Computed values

* Mg<sub>4</sub>Zn<sub>3</sub>O<sub>7</sub> (Imm2), (010) plane strained biaxially by +1%: PBE a-axis length 3.066 Å, b-axis lattice constant 4.246 Å, unit-cell edge length c 21.44 Å, calculated density 4.825 g/cm3, average nearest-neighbor distance ⟨d<sub>NN</sub>⟩ 2.123 Å, shortest O–neighbor distance in the first coordination shell 2.123 Å
* Co4SiGe3 (R3), -1% biaxial strain in the (0001) plane: PBEsol a-axis length 6.351 Å, unit-cell edge length c 7.855 Å, calculated density 8.747 g/cm3, average nearest-neighbor distance ⟨d<sub>NN</sub>⟩ 2.332 Å, shortest Co–neighbor distance in the first coordination shell 2.324 Å, longest Co–neighbour distance in the first coordination sphere 2.801 Å